DFT results

Task: estimate the GGA-PBEsol result for titanium monoaluminide (P4/nmm) (2 + 2 superlattice).
Answer: (ρλ)_c 11.94 10⁻¹⁶ Ω m²

Task: estimate the PBE+D3(BJ) result for a sheet of WSeTe (two layers, parallel, Se over W).
Answer: lattice parameter a 3.388 Å, average nearest-neighbor distance ⟨d$_{NN}$⟩ 2.603 Å, distance between the outermost atomic planes 10.13 Å and centre-to-centre interlayer spacing 6.621 Å

Task: estimate the rev-vdW-DF2 result for a sheet of MoS2 (two layers, parallel, S over a hollow) (remark: doubtful).
Answer: EA 4.4 eV

Task: estimate the GGA-PBEsol result for Sn$_2$SiGeC$_4$ (P3m1) (3 + 3 superlattice).
Answer: electron band mass 0.38 m_e

Task: estimate the HSE result for an atomically thin sheet of BiSbSeTe$_2$ (two layers, parallel, Te over Se) (remark: doubtful).
Answer: EA 4.3 eV

Q: What does DFT-LDA give for RhNiCu (Imm2)?
A: The net magnetization is 0.3 μB/atom.

Task: estimate the rev-vdW-DF2 result for PdBrCl (R3m) (1 + 1 superlattice).
Answer: mass density 5.485 g/cc, average nearest-neighbor distance ⟨d$_{NN}$⟩ 2.572 Å, lattice parameter a 3.736 Å, unit-cell edge length c 16.66 Å, mean separation ⟨d⟩ between bromine and its 3 closest neighbors 2.633 Å and mean separation ⟨d⟩ between chlorine and its 3 closest neighbors 2.541 Å

Q: What does GGA-PBE give for an atomically thin sheet of GaInSeTe?
A: The calculated E$_g$ is 1.7 eV.

Q: What does GGA-PBE give for half-Heusler BiPtDy?
A: The mean atomic volume is 26 Å3/atom.

Q: What does GGA-PBE give for FeRuCo3Ni3 (Pmm2) (2 + 2 superlattice)?
A: The mass density is 9.265 g/cc, the average nearest-neighbor distance ⟨d$_{NN}$⟩ is 2.505 Å, the lattice parameter a is 3.595 Å, the lattice parameter b is 3.599 Å, the unit-cell edge length c is 14.12 Å and the mean separation ⟨d⟩ between iron and its 12 closest neighbors is 2.513 Å.

When TiN (Fm-3m) is measured, the formation enthalpy is -1.75 eV/atom (face-centred cubic).
Task: estimate the MACE-MPA-0 (machine-learned potential) result for rock-salt TiN (Fm-3m).
Answer: formation energy per atom -1.8 eV/atom

Task: estimate the GGA-PBEsol result for ZnCdS$_2$ (P$\bar{4}$m2).
Answer: direction-averaged hole mass m$_h$ (harmonic mean) 0.332 m_e

Q: What does r²SCAN give for CuCsS$_2$ (Cmcm)?
A: The formation energy per atom is -0.7 eV/atom.

Measurements on CuScO2 (phase not stated) find an optical gap of 3.3 eV.
Q: What does GW (G0W0@PBE) give for 2H-CuScO2 (P63/mmc)?
A: The calculated E$_g$ is 3.5 eV.

Q: What does r²SCAN give for an atomically thin sheet of molybdenum(IV) selenide?
A: The ionization energy is 5.5 eV.

Task: estimate the RPBE+D3 result for an atomically thin sheet of AlInCdS$_4$ (two layers, parallel, S over S) (remark: doubtful).
Answer: EA 3.9 eV

Q: What does HSE give for tetragonal PbTiO3 (P4mm)?
A: The calculated E$_g$ is 3.2 eV.

Q: What does HSE06@PBE give for Zn$_2$SeS (P3m1) (2 + 2 superlattice)?
A: The calculated E$_g$ is 2.6 eV.

Q: What does PET-OMAD-S (machine-learned potential) give for In$_2$Al$_2$As$_2$BiSb (Pmm2) (1 + 1 superlattice)?
A: The Voigt–Reuss–Hill shear modulus is 22.12 GPa and the Hill-averaged Young's modulus is 57.78 GPa.

Task: estimate the PBE+D3(BJ) result for Hf$_2$S$_2$TeSe (P3m1) (4 + 4 superlattice).
Answer: mean atomic volume 24 Å3/atom

Task: estimate the HSE result for an atomically thin sheet of zinc aluminum sulfide.
Answer: calculated E$_g$ 0.0 eV

Task: estimate the PBE+D3(BJ) result for a sheet of WSe2.
Answer: ionization energy 5.1 eV

Task: estimate the r2SCAN+rVV10 result for a sheet of Zn2AsBr (double layer, interlayer rotation 180°, Br–Br eclipsed across the interface) (remark: doubtful).
Answer: ionization energy 4.4 eV

Q: What does MACE-MPA-0 (machine-learned potential) give for NiPdMnFe (Pmmm)?
A: The formation energy per atom is 0.0 eV/atom.